First-principles data

compound	space group	case	functional	remark	result
Al3Pt2	P-3m1	0.2 at.% Al-rich	PBEsol + dilute-defect thermodynamics	the same calculation in r2SCAN missed its lab check on diffusion in compounds; a lower path may exist	effective activation energy of Pt vacancy diffusion along the c axis at 300 °C (formation + migration) 3.51 eV; effective activation energy for diffusion along c via the Al antisite-vacancy pair at 300 °C (formation + migration) 3.62 eV; effective activation energy for diffusion along c via the Pt antisite-vacancy pair at 300 °C (formation + migration) 7.87 eV; total effective activation energy along c for diffusion by vacancy pairs (divacancies) at 300 °C, formation plus migration 4.70 eV; effective activation energy of Pt interstitial diffusion along the c axis at 300 °C (formation + migration) 5.35 eV
diplatinum silicide (Pt2Si)	I4/mmm	0.2 at.% Si-rich	RPBE + dilute-defect thermodynamics	the same calculation in r2SCAN missed its lab check on diffusion in compounds	total effective activation energy (vacancy formation plus migration) for diffusion perpendicular to the c axis by Pt vacancies at 300 °C 1.32 eV; Q_eff for basal-plane diffusion via divacancies at 300 °C, E_f + Em 3.84 eV; in-plane (basal) effective diffusion activation energy for interstitial Pt at 300 °C, sum of formation and migration energies 4.20 eV; in-plane (basal) effective diffusion activation energy for interstitial Si at 300 °C, sum of formation and migration energies 2.17 eV